Simulation summary

orthorhombic Ca<sub>3</sub>SnF<sub>2</sub> in #63, at 2 GPa
functional: N12-SX
theoretical lowest direct band-gap energy E<sub>dir</sub>: 1.418 eV

monoclinic LiSb<sub>3</sub>O<sub>8</sub> in #14
functional: HSE06
theoretical lowest direct band-gap energy E<sub>dir</sub>: 3.114 eV

orthorhombic AgGaO<sub>2</sub> in #33, +5.4% shear strain between [001] and [010]
functional: HSE06
theoretical lowest direct band-gap energy E<sub>dir</sub>: 1.931 eV
median optical transition energy E<sub>med</sub>: 9.685 eV
total energy per atom referenced to zero strain: 3.795 meV/atom
tangential stress: 1.646 GPa
expt.: unstrained AgGaO2 (β, Pna21): band gap = 2.1 eV

trigonal Ga<sub>7</sub>AlTe<sub>2</sub>Se<sub>6</sub> in #156
functional: HSE06+D3
theoretical lowest direct band-gap energy E<sub>dir</sub>: 1.687 eV

orthorhombic KNa<sub>4</sub>Br<sub>5</sub> in #71
functional: LAK
theoretical lowest direct band-gap energy E<sub>dir</sub>: 4.889 eV

tetragonal Sn<sub>5</sub>Ge<sub>3</sub>O<sub>8</sub> in #99, +2.4% biaxial strain in the (001) plane
functional: vdW-DF-cx
theoretical lowest direct band-gap energy E<sub>dir</sub>: 1.212 eV

monoclinic Na<sub>6</sub>AsPS<sub>8</sub> in #6
functional: vdW-DF-cx
theoretical lowest direct band-gap energy E<sub>dir</sub>: 2.295 eV

monoclinic C<sub>4</sub>H<sub>10</sub>F<sub>4</sub>SnS<sub>2</sub> in #14
functional: SCAN0
theoretical lowest direct band-gap energy E<sub>dir</sub>: 6.650 eV